Computed values

Zr6GaSn (P-6m2) / PBEsol (remark: doubtful: the average over energy may be far from the value at the Fermi level itself, and can even change the other way) / density of states within about 0.2 eV of the Fermi level 0.649 states/eV per atom
orthorhombic Pb2ZrGeO6 (Pmm2) / PBE / hole mass (harmonic mean over directions) 0.503 m_e
tetragonal Cu2PbTiO4 (I-4m2), 10 GPa / PET-OMat-S (machine-learned potential) / volume 12 Å³ per atom
hexagonal Ta2NiP2 (P63/mmc) / PBE / energy of formation -0.6 eV per atom